Simulation summary

| Crystal | Space group | Case | Functional | Remark | Result |
|---|---|---|---|---|---|
| amorphous In-Ga-Zn oxide (In:Ga:Zn = 1:3:6) | - | Ga atom (bonded to 5 O; to 4 O without the defect; 2.49 Å from the defect) at interstitial H (charge -1; as a hydroxyl; nearest metals Zn at 2.5 Å, Ga at 2.5 Å, In at 2.6 Å, Zn at 2.6 Å and Zn at 2.9 Å) | DFT-r2SCAN | such values missed their lab check; a learned potential made the glass; metals trap two of the electrons, and in HSE06 such forms are almost never as stable as charge +1; includes a lasting rearrangement of the glass | ⁷¹Ga NMR quadrupolar coupling parameter C_Q 6.1 MHz; η (EFG) 0.84 |
| H2S adsorbed on α-cristobalite SiO2(101) with 4.9 OCH3 per nm² | - | coverage 0.61 per nm², intact | HSE06-D3//r²SCAN+rVV10 | not checked against measurements; distant slab atoms move, so it may depend on the cell's size | binding energy to the surface (negative if bound) -0.32 eV |
| In at the Σ13 (320)[001] STGB in fcc Cu | - | Cu substitutional site, 2.7 Å off the boundary plane, 1 solute/0.69 nm² | DFT-r2SCAN | this method missed its lab check | segregation energy from substitutional solution in bulk copper (negative when the solute is bound) -0.25 eV |
| CoHCl* dissociation to CoCl* + H* at the (0001) surface of cobalt | - | - | rev-vdW-DF2 | - | cobalt-hydrogen distance in the activated complex (bond being broken) 2.31 Å; imaginary frequency of the transition state (magnitude, rigid slab) 496 cm⁻¹; net Bader charge on the adsorbate in the activated complex -0.45 e; zero-point energy correction to the forward activation energy -0.05 eV |
| gas-phase reaction Sn(nPr)4 → SnH(nPr)3 + propene | - | - | PBE0-D3(BJ) | - | absolute wavenumber of the transition state's imaginary normal mode 990 cm⁻¹; internuclear distance of the partially broken C-H bond in the activated complex 1.449 Å; internuclear distance of the partially broken Sn-C bond in the activated complex 2.552 Å; transition-state Sn-H bond length (bond being formed) 1.904 Å |
| ZnInGaO4 (zinc indium gallium oxide) | R3m | Fe_In defect, ordered host lattice, charge-neutral defect with 5 unpaired electron spins, N_defect = 1 x 10^20 cm^-3 | r²SCAN + T-matrix and Boltzmann transport | this method missed its lab check; leaves out scattering by the defect's spin or reorientation; the real, disordered material conducts heat much less well | lattice thermal conductivity perpendicular to the c axis at room temperature 25.8 W/m·K; lattice contribution to the thermal conductivity in the c direction at room temperature 18.9 W/m·K |
| a-HfO2 (6.7 OH/nm²) | - | dimethylbis(methylcyclopentadienyl)hafnium adsorbed on a full inhibitor layer of bis(dimethylamino)dimethylsilane (bound by SiMe2(NMe2)2 + H* → SiC4H12N* + C2H7N; 1.7 per nm²), less one molecule per cell,, surface cell area 1.19 nm² | r²SCAN+rVV10 | one patch of a glass that a learned potential made | minimum H(molecule)–O(surface) distance 2.17 Å; Δz of the precursor's Hf from the undisturbed layer's top heavy atom, positive above it -0.8 Å; Bader charge of the adsorbate -0.01 e |
| oxygen vacancy with incorporated nitrogen near the interface between amorphous SiO2 and the amorphous InGaZnO4 beneath it | - | d_int = 0.7 Å (in a-InGaZnO4, from interface #2) | DFT-HSE06 | one site in one model; this method missed its lab check | isotropic hyperfine coupling constant A_iso of the 14N nucleus with the most spin density, charge state +2 36.3 MHz |